Crystal  Space group  System  Theory  Remark  Equilibrium E$_{a}$ for interstitial diffusion from the ground-state site, W-rich [eV]  Equilibrium E$_{a}$ for interstitial diffusion from the ground-state site, Si-rich [eV]
tetragonal tungsten disilicide  I4/mmm, tetragonal  Os impurity, chemical potentials bounded by the elemental phases or spontaneous vacancy formation, competing compounds not considered  r²SCAN  not checked against measurements; may not be converged with the cell's size; this route is in doubt  8.57  9.50